Calculated properties

Al6Ni2AuPt3Zr4Hf2 in #8 by SevenNet-l3i5 (machine-learned potential) => Debye temperature from elastic constants 193.8 K
Zn5Ag2Ni in #139, neutral vacancy on the zinc sublattice (V_Zn) (13-fold site), 32-atom cell by r2SCAN+rVV10 => DOS within ~0.4 eV of E_F 0.259 states/eV per atom
Zn2Cd3MgO6 in #146 by hybrid DFT (HSE06) => calculated largest E_g near the Fermi energy 1.815 eV, calculated highest occupied to lowest unoccupied eigenvalue gap 1.815 eV
Hf3InN in Cmcm, neutral In vacancy, 30-atom cell by r2SCAN+D3(BJ)-ATM => DOS within ~0.4 eV of E_F 0.514 states/eV per atom
Ga3Pt4MgSr2 in #115, neutral platinum on the gallium site (Pt_Ga) (8-fold site), 40-atom cell by rMS-RPBEl => DOS within ~0.4 eV of E_F 0.439 states/eV per atom
GaMnMg14 in #187, neutral gallium on the magnesium site (Ga_Mg) (next to 1 Ga, 10 Mg and 1 Mn), 48-atom cell by rMS-RPBEl => DOS within ~0.4 eV of E_F 0.421 states/eV per atom, spin polarization around the Fermi energy -19.73 %, maximum spin magnetic moment on a single atom 4.031 Bohr magnetons
ordered MoS0.5Se1.5 in #25, neutral vacancy on the molybdenum sublattice (V_Mo) (site 4 of 4), 48-atom cell by evGW@r2SCAN (remark: doubtful) => calculated largest E_g near the Fermi energy 0.508 eV, calculated highest occupied to lowest unoccupied eigenvalue gap 0.508 eV
MgRh3In2 in Cmmm, (010) surface, 20.1 Å film by DFT (PBEsol) => DOS within ~0.2 eV of E_F 0.400 states/eV per atom
La3Ag2Zn in P4/mmm, (110) surface, 10.6 Å film by DFT (r2SCAN) => electron work function 2.9 eV
W3NbC4 in #42 by DFT (PBEsol) => K_0 374 GPa
Pt2CuGa in I4/mmm, (100) surface, 6.0 Å film by r2SCAN+SOC => calculated band gap 0.0 eV
CdMgSSe in #8, (010) facet, 6.3 Å film by HISS (remark: doubtful: it includes the strain energy of another functional's geometry) => surface energy per unit area 0.5 J/m²
Sn4AgSe5 in #87 by r2SCAN+D3(BJ)+SOC => DOS within ~0.2 eV of E_F 0.301 states/eV per atom
VMg4N4 in #215, carbon atom occupying a nitrogen lattice site (C_N), 25% C by hybrid DFT (HSE06) => total spin magnetic moment of the cell 0.000 Bohr magnetons, maximum spin magnetic moment on a single atom 0.000 Bohr magnetons
SnInI3 in #148, (0001) facet, 7.8 Å film by DFT-LDA (remark: doubtful: it includes the strain energy of another functional's geometry) => surface energy per unit area 0.1 J/m²
WC-type TaN by HSEsol => DOS within ~0.4 eV of E_F 0.025 states/eV per atom
Al7P2AsSb4 in #160, germanium atom occupying an antimony lattice site (Ge_Sb) (site 1 of 4), 1 in 16 by hybrid DFT (HSE06) (remark: doubtful: differences from other cells or methods may come from unequal k-meshes, smearings or other settings) => calculated largest E_g near the Fermi energy 0.914 eV
CuPtSc in #107, (100) facet, 8.4 Å film by hybrid DFT (HSE06) => DOS within ~0.2 eV of E_F 0.287 states/eV per atom
SrCa2Ir in Cmcm, (001) surface, 18.4 Å film by DFT (r2SCAN) => electron work function 2.8 eV
Ga7AsSb6 in Imm2, Te substituting for Sb (site 3 of 3), 1 in 12 by DFT (r2SCAN) (remark: doubtful) => substitutional energy 0.4 eV
PdY2Se in #166, (11-20) facet, 7.9 Å film by WC => electron work function 3.3 eV
Pd6Y2B in #166 by vdW-DF3-opt2 (remark: doubtful: it includes the strain energy of another functional's geometry) => heat of formation -0.9 eV per atom
Nb5HfB4 in #83 by DFT (r2SCAN) => volume 13 A^3/atom
InGaAl3P5 in Imm2, (100) surface, 5.9 Å film by DFT (PBEsol) => surface energy per unit area 1.0 J/m²